Calculated properties

[r²SCAN] Mg2ZrNi9 (R-3m): plasma energy ħω_p = 3.15 eV, v_F,rms = 2.53 ×10⁵ m/s, ρ_0λ product = 14.6 ×10⁻¹⁶ Ω m², lowest plasma frequency ω_p = 2.90 eV, ω_p,max = 3.27 eV, resistivity–mean free path product along the best axis = 14.2 ×10⁻¹⁶ Ω m²
[r²SCAN] Sr2TiPd4Sb3 (P-4m2): plasma energy ħω_p = 2.67 eV, v_F,rms = 3.54 ×10⁵ m/s, ρ_0λ product = 26.4 ×10⁻¹⁶ Ω m², lowest plasma frequency ω_p = 1.84 eV, ω_p,max = 3.00 eV, resistivity–mean free path product along the best axis = 21.6 ×10⁻¹⁶ Ω m²
[r²SCAN] BaPd3Ag2 (P6/mmm): plasma energy ħω_p = 3.68 eV, v_F,rms = 5.75 ×10⁵ m/s, ρ_0λ product = 22.3 ×10⁻¹⁶ Ω m², lowest plasma frequency ω_p = 3.48 eV, ω_p,max = 4.04 eV, resistivity–mean free path product along the best axis = 21.8 ×10⁻¹⁶ Ω m²
[r²SCAN] Ag2Au8Zn3 (Cmmm): plasma energy ħω_p = 6.28 eV, v_F,rms = 10.3 ×10⁵ m/s, ρ_0λ product = 13.8 ×10⁻¹⁶ Ω m², lowest plasma frequency ω_p = 5.31 eV, ω_p,max = 7.56 eV, resistivity–mean free path product along the best axis = 10.1 ×10⁻¹⁶ Ω m²
[r²SCAN] Y4AlS3 (Cmmm): plasma energy ħω_p = 3.50 eV, v_F,rms = 5.34 ×10⁵ m/s, ρ_0λ product = 23.1 ×10⁻¹⁶ Ω m², lowest plasma frequency ω_p = 2.88 eV, ω_p,max = 4.01 eV, resistivity–mean free path product along the best axis = 19.0 ×10⁻¹⁶ Ω m²
[r²SCAN+rVV10] Ca4LaTe5 (I4/mmm): plasma energy ħω_p = 2.19 eV, v_F,rms = 5.60 ×10⁵ m/s, ρ_0λ product = 59.8 ×10⁻¹⁶ Ω m², lowest plasma frequency ω_p = 0.70 eV, ω_p,max = 2.64 eV, resistivity–mean free path product along the best axis = 42.0 ×10⁻¹⁶ Ω m²
[r²SCAN] PdCu2Zn4 (I4/mmm): plasma energy ħω_p = 7.07 eV, v_F,rms = 9.60 ×10⁵ m/s, ρ_0λ product = 9.78 ×10⁻¹⁶ Ω m², lowest plasma frequency ω_p = 6.92 eV, ω_p,max = 7.36 eV, resistivity–mean free path product along the best axis = 9.20 ×10⁻¹⁶ Ω m²
[r²SCAN] Hf4Ti2In3 (C2/m): plasma energy ħω_p = 1.99 eV, v_F,rms = 1.98 ×10⁵ m/s, ρ_0λ product = 27.1 ×10⁻¹⁶ Ω m², lowest plasma frequency ω_p = 1.83 eV, ω_p,max = 2.16 eV, resistivity–mean free path product along the best axis = 25.5 ×10⁻¹⁶ Ω m²